DFT results

| compound | case | functional | remark | result |
|---|---|---|---|---|
| fluorinated (10-10) facet of wurtzite-phase ZnO carrying 11.9 F per square nanometre | ligand transfer F* + SiHCl(CH3)2 → Cl* + SiHF(CH3)2, which hands Cl to a top Zn atom (originally bonded to 4 F and 1 O), 1.34 nm² cell | r2SCAN+rVV10 | this method missed its lab check on barriers; a lower path may exist; a more strongly bound state lies off this path; the surface is metastable, as it has a lower form | highest overall barrier between any state and a later state, with the desorption step counted 0.52 eV |
| m-HfO2(-111) fluorinated to 18.3 F per nm² | etch step *HfF4 + *O + HF(g) + HF(g) → *HfF4-F + *O-H + HF(g) (HF splitting its H-F bond over HfF4 and O, with a second HF as the proton's relay), at a site where one Hf atom starts bonded to O at 1.96, O at 1.98, O at 2.22, F at 2.01, F at 2.05, F at 2.14, F at 2.34 Å, 1.31 nm² cell | ωB97M-V//r2SCAN+rVV10 | not checked against measurements; a better way to the gas may need less; the surface is metastable, as it has a lower form | highest overall barrier between any state and a later state, with the desorption step counted 1.81 eV |
| outward O diffusion at Ru(10-11) | the most weakly bound atom of an adsorbed layer of 10.6 O atoms/nm² (7 per cell), with the others left on the surface, from its most stable site 2.15 to 4.3 Å deep to that up to 2.15 Å deep | rev-vdW-DF2 | not checked against measurements | overall energy barrier without zero-point correction 1.45 eV; shift in activation energy due to zero-point vibrations -0.03 eV; frequency prefactor evaluated at 300 °C 8.7e+12 s⁻¹ |
| outward B diffusion at W(110) | 1.8 B atoms/nm², from its most stable site 2.15 to 4.3 Å deep to that up to 2.15 Å deep | RPBE on rescaled rev-vdW-DF2 geometries | not checked against measurements | overall energy barrier without zero-point correction 1.67 eV |